Compound	Space group	System	Functional	Remark	Result
Ba2V2O5	P4/mmm, tetragonal	-	r²SCAN	-	largest atomic moment 1.27 μB; magnetisation 0.00 T; size of the spin polarisation at Fermi level 0.00 %; lead of parallel spins over the best other order -39 meV per magnetic atom
B2SO6	Cc, monoclinic	-	r2SCAN+rVV10	-	magnetic moment 0.00 μB per atom
Y8AgSc7O16(O2)8	Cm, monoclinic	-	r²SCAN	the magnetic order is undecided	largest atomic moment 0.57 μB; magnetisation 0.04 T
Nb4Cu3Hg2	I4/mmm	-	r²SCAN	-	volume 17.1 Å³ per atom
gold monoiodide (AuI)	Cmcm, orthorhombic	(311) facet	r2SCAN+rVV10	perhaps lowered by a distortion	surface energy 0.09 J/m²
Al2Ge3O9	P-1, triclinic	-	r²SCAN	-	volume 9.1 Å³ per atom
Ni5SnO8	Cmmm, orthorhombic	-	r2SCAN+U	-	density 6.08 g/cm³; energy above competing phases 86 meV/atom
Cd3ZnTe4	P63mc	interstitial H	the study of a defect (r2SCAN+rVV10, against HSE06's band edges)	-	defect's formation energy in mid-gap, under the growth that favours it 2.06 eV
SrMg5Sn3N8	P1	interstitial He	r²SCAN	in a cell of 17 atoms	binding energy of one added He atom -0.06 eV; volume that one added He atom takes up 1.7 Å³
BeAl4SbAs3Te	Cm, monoclinic	(010) facet	RPBE	-	adsorption energy of N by RPBE 0.65 eV
B20 manganese silicide	P2_13, cubic	-	r²SCAN	-	shear modulus 106 GPa; Young's modulus 268 GPa
Ti2TcFe	P4/mmm, tetragonal	-	r²SCAN	-	density 7.29 g/cm³; energy above competing phases 7 meV/atom; cohesive energy 5.45 eV/atom; states at Fermi level 0.61 per eV per atom
Sc5Ta2N8	Immm	-	r²SCAN	-	magnetic moment 0.00 μB per atom
Al3SiCN3	Cmc2_1, orthorhombic	-	r²SCAN	-	volume 10.4 Å³ per atom
In2W2O7	Pbam, orthorhombic	-	r²SCAN	-	density 7.04 g/cm³; cohesive energy 5.60 eV/atom
Ir4Zn4B	I4/mmm	no spin	r²SCAN	-	theoretical band gap 0.00 eV